First-principles data

Ag2O4Se (Fddd, no. 70), (001) surface plane, 15.7 Å slab by HISS → VBM depth below vacuum 8.0 eV
BaGa2Pt2Sr (P-3m1, no. 164) by r2SCAN+SOC → average DOS within approximately ±0.4 eV of the Fermi level 0.628 states/eV per atom
Co4Hf8Sb3Sn (Cm, no. 8) by HSEsol (remark: doubtful: it includes the strain energy of another functional's geometry) → excess enthalpy over a mechanical mixture of P21/m Hf2CoSn and P21/m Hf2CoSb 0.531 meV per atom
AgCu3Ni8Sn4 (P4/mmm, no. 123), Sb-for-Sn substitution (Sb_Sn) (next to 4 Ag, 2 Cu and 8 Ni), 1 of 8 replaced by optB86b-vdW (remark: doubtful: it includes the strain energy of another functional's geometry) → substitutional energy 0.3 eV
Bi2SSb2Te5 (P2/m, no. 10), 2D sheet, 1-layer slab by sX-LDA → computed direct gap E_g,dir 1.184 eV
LuO8Ta2Y (I-4, no. 82) by HSE06 hybrid DFT → ΔE_f -3.4 eV atom⁻¹
YScAgCu (P4mm), Pd substituting for Cu, 1 in 8 by r2SCAN meta-GGA → lattice parameter along the a axis 3.418 angstrom, unit-cell edge length c 6.962 angstrom, average distance from the dopant site to its 13 nearest neighbors 3.105 angstrom, relative change in mean atomic volume 0.324 %
Cd3HgS2Te2 (P3m1, no. 156) by HSE06 hybrid DFT → ΔE_f -0.5 eV atom⁻¹
MgO5Zn4 (Immm, no. 71), (010) surface plane, 6.4 Å slab by BLYP (remark: doubtful: it includes the strain energy of another functional's geometry) → specific surface energy 0.3 J m⁻²
GaIn5P6 (Cm, no. 8), neutral missing P atom (v_P) (site 4 of 6), 36 atoms per supercell, pure elements as reference by MACE-MPA-0 (machine-learned potential) → E_f 2.2 eV
Ga5PSb4 (Imm2, no. 44), (100) surface plane, 4.2 Å slab by DFT-LDA → VBM depth below vacuum 5.2 eV
MnSn4Te5 (I4, no. 79), neutral missing Te atom (v_Te) (next to 1 Mn and 5 Sn), 30-atom supercell by DFT (PBEsol) (remark: not the ground state; doubtful: the moment doesn't fit the electron count, so bands are partly filled on this k-mesh) → total spin magnetic moment of the cell 12.69 Bohr magnetons, max. atomic spin moment m_s 4.266 Bohr magnetons
AsHf4Ni2P (P-1, no. 2) by r2SCAN meta-GGA → ΔE_f -0.9 eV atom⁻¹
Br2ClIn2K (I4/mmm, no. 139) by HSE06 hybrid DFT → computed largest energy gap near the Fermi level 2.252 eV, computed E_LUMO − E_HOMO 2.252 eV
As3W2 (C2/m, no. 12), Zn-for-W substitution (Zn_W) (8-fold site), 1 of 12 replaced by BLYP (remark: doubtful: it includes the strain energy of another functional's geometry) → substitutional energy 1.1 eV
AlCuNiZr (F-43m, no. 216), Au-for-Cu substitution (Au_Cu), 1 of 8 replaced by DFT (PBEsol) → lattice parameter along the a axis 6.140 angstrom, average distance from the dopant site to its 8 nearest neighbors 2.725 angstrom, relative change in mean atomic volume 1.505 %
Al2CuMgPd2Y3 (Amm2, no. 38), (110) surface plane, 3.8 Å slab by HSE06 hybrid DFT → average DOS within approximately ±0.2 eV of the Fermi level 0.462 states/eV per atom
Pb3S2Se (P21/m, no. 11), (010) surface plane, 8.4 Å slab by r2SCAN meta-GGA → CBM depth below vacuum 3.1 eV
AlIrMnNb (F-43m, no. 216), (110) surface plane, 6.4 Å slab by HSE06 hybrid DFT (remark: doubtful) → vacuum work function 4.8 eV
HfPd2Ti3 (P4mm, no. 99) by TM (remark: doubtful: it includes the strain energy of another functional's geometry) → ΔE_f -0.4 eV atom⁻¹
BCa3O3P (P63/mmc, no. 194), Ge-for-B substitution (Ge_B), 1 of 6 replaced by mBEEF (remark: doubtful: it includes the strain energy of another functional's geometry) → substitutional energy 4.6 eV
Cu2Ga2HfNi2Ti (P-4m2, no. 115), neutral missing Cu atom (v_Cu), 32 atoms per supercell, pure elements as reference by HSE06 hybrid DFT (remark: doubtful: it includes the strain energy of another functional's geometry) → E_f 0.2 eV
BaNiAuP (P4/nmm), (100) surface, 3.9 Å film by r2SCAN meta-GGA → CBM depth below vacuum 4.3 eV
CaSr4Zn (P4/mmm, no. 123) by PET-MAD-S 1.6 (machine-learned potential) → polycrystalline shear modulus in the Voigt-Reuss-Hill approximation 11.11 GPa, VRH-averaged elastic modulus E 26.41 GPa, single-crystal elastic constant C11 33.02 GPa, single-crystal elastic constant C12 -0.38 GPa, single-crystal elastic constant C13 9.02 GPa, single-crystal elastic constant C33 25.69 GPa